First-principles data

We ran DFT-r2SCAN on F on O's site in a stack of monoclinic HfO2(010) between TiN(001) electrodes with 3.7 more O per nm² (4.7 Å from the electrode's outer plane at interface 1, in the monoclinic HfO2, at a site bonded to 3 Hf, 9.4×10¹³ per cm²) (remark: one site in one model; includes a wider rearrangement of the stack; not checked against measurements) and found that its formation energy at the electrode's Fermi level (against F2 molecules and O2 molecules) is -0.38 eV.

We ran DFT-r2SCAN on Y on Hf's site in a stack of amorphous HfO2 and amorphous SiO2 between TiN(001) electrodes with 1.7 more O per nm² (2.6 Å from the electrode's outer plane at interface 1 (with the amorphous HfO2), at a site bonded to 1 N + 6 O, 8.6×10¹³ per cm²) (remark: one site in one model; includes a wider rearrangement of the stack; not checked against measurements) and found that its formation energy at the electrode's Fermi level (against hcp Y and hcp Hf) is -0.38 eV.